GeP (Cmc21) (on the lattice of SiP) was studied in rev-vdW-DF2, where its hole eff. mass (directional harmonic avg.) equals 0.517 mₑ.
Within r²SCAN, SnZn2Ni3 (P-3m1, No. 164) is found to have an electronic DOS in a window of about ±0.2 eV centered on the Fermi energy of 0.482 states/eV per atom.
Within r²SCAN, NiLaO3 (R-3c, No. 167) (+1.5% biaxial strain in the (0001) plane) is found to have a unit-cell parameter a of 5.506 Å, a lattice parameter c of 12.93 Å, a density of 7.207 g/cm^3, a mean NN distance of 2.048 Å, a minimum first-shell distance around O of 1.940 Å and a d_max from O to its first coordination shell of 1.940 Å. Experimentally, unstrained NiLaO3 (pseudocubic, R-3c) has a = 3.83 Å (pseudocubic cell). Experimentally, unstrained NiLaO3 (rhombohedral, R-3c) has a density of 7.219 g/cm³.
Within r²SCAN, HfZr4Zn5 (P4/mmm) (+1.6% uniaxial strain along [100], other dimensions held) is found to have a mean NN distance of 2.879 Å, a minimum first-shell distance around Zn of 2.851 Å and a d_max from Zn to its first coordination shell of 3.367 Å.